First-principles data

Calculations on adsorbed Al(N(CH₃)₂)2[MeC(NMe)2] on the aluminum/scandium-terminated (111) surface of Al₃Sc (Me-amd: N,N'-dimethylacetamidinate) with detailed balance with unit sticking on rev-vdW-DF2 (remark: this method missed its lab check on binding energies) yield a lg(k_des/s⁻¹) at T = 200 °C of 2.6, a lg(k_des/s⁻¹) at T = 300 °C of 5.8 and a lg(k_des/s⁻¹) at T = 400 °C of 8.0. With RPBE//rev-vdW-DF2, we obtain for Al(acac)(CH₃)/Rh(111) (acac: acetylacetonate) (remark: the same calculation in rev-vdW-DF2 missed its lab check) a ΔE_form (ref. Al(s), CH₄(g), H₂O(g), H₂(g)) of 4.98 eV. With r2SCAN+rVV10, we obtain for the etch step *Hf + *OH + HF(g) + HF(g) → *Hf-F + HF(g) + H2O(g) (HF turning OH into H2O, with a second HF as the proton's relay) on aminated monoclinic HfO₂(001) with bridging NH₂ at 3.8 per nm² and bridging OH at 3.8 per nm² (in-plane supercell area: 1.06 nm2) (remark: not checked against measurements; other bonds change too; the surface is metastable, as it has a lower form) a reaction energy from the separated reactants to the separated products of -0.32 eV, a reaction energy to the adsorbed products, referenced to the separated reactants, excluding desorption of -2.29 eV and an energy to desorb both gaseous products of 1.97 eV. Calculations on the gas-phase reaction VMe4 + H2O → VMe3(OH) + CH4 with transition-state theory on r2SCAN-D4//PBE0-D3(BJ) (remark: not checked against measurements; the barrier from the reactants' complex may be much higher) yield a log10 of the effective first-order rate constant in s⁻¹ for 100 Pa of coreactant at 200 °C of 0.4, a log10 of the effective first-order rate constant in s⁻¹ for 100 Pa of coreactant at 300 °C of 0.7 and a log10 of the effective first-order rate constant in s⁻¹ for 100 Pa of coreactant at 400 °C of 1.0.